DFT results

According to r2SCAN, monoclinic K2 Np1 Rh2 S6 (C2/m) has a Rh–S nearest-neighbor distance of 2.41 Å, a Np–S nearest-neighbor distance of 2.68 Å and a K–S nearest-neighbor distance of 3.12 Å.
According to r²SCAN+rVV10, C8H12CuN6O8 (P21/c) has an O–H nearest-neighbor distance of 1.00 Å, a C–H nearest-neighbor distance of 1.08 Å, an O–N nearest-neighbor distance of 1.25 Å, a C–N nearest-neighbor distance of 1.32 Å and a Cu–O nearest-neighbor distance of 1.97 Å.
At the r2SCAN level, tetragonal Ge1 In1 Pt1 (P4/nmm) shows a Pt–Ge nearest-neighbor distance of 2.58 Å and a Pt–In nearest-neighbor distance of 2.80 Å.
According to r2SCAN, tetragonal Cu4 Ge3 In1 La2 (P-4m2) has a Cu–Ge nearest-neighbor distance of 2.41 Å, a Cu–In nearest-neighbor distance of 2.60 Å and a La–Ge nearest-neighbor distance of 3.22 Å.
At the r2SCAN level, trigonal Ba3 Cd1 O9 Tc2 (P-3m1) shows a Tc–O nearest-neighbor distance of 1.91 Å, a Cd–O nearest-neighbor distance of 2.24 Å and a Ba–O nearest-neighbor distance of 2.87 Å.
At the r2SCAN level, tetragonal Al1 Pd2 Zr1 (P4/mmm) shows a Pd–Al nearest-neighbor distance of 2.61 Å and a Pd–Zr nearest-neighbor distance of 2.96 Å.
According to r2SCAN, orthorhombic As2 Co6 Mg1 P2 (Amm2) has a Co–P nearest-neighbor distance of 2.19 Å, a Co–As nearest-neighbor distance of 2.27 Å and a Mg–P nearest-neighbor distance of 2.65 Å.
At the r2SCAN level, monoclinic Mg1 Pd4 Sn5 (C2/m) shows a Pd–Sn nearest-neighbor distance of 2.74 Å and a Mg–Pd nearest-neighbor distance of 2.75 Å.
According to r2SCAN, monoclinic Ir1 Pd1 Sr4 (C2/c) has a Sr–Ir nearest-neighbor distance of 3.00 Å and a Sr–Pd nearest-neighbor distance of 3.20 Å.
At the r2SCAN level, monoclinic Ir1 La1 Mg3 (P21/m) shows a Mg–Ir nearest-neighbor distance of 2.73 Å and a La–Ir nearest-neighbor distance of 2.77 Å.
At the r2SCAN level, orthorhombic Co1 Ge3 V12 (Pmmm) shows a first-neighbor distance r(V–V) of 2.18 Å, a V–Co nearest-neighbor distance of 2.59 Å and a V–Ge nearest-neighbor distance of 2.60 Å.
At the r2SCAN level, tetragonal Mg1 Pd6 Ta1 (P4/mmm) shows a first-neighbor distance r(Pd–Pd) of 2.73 Å, a Ta–Pd nearest-neighbor distance of 2.74 Å and a Mg–Pd nearest-neighbor distance of 2.79 Å.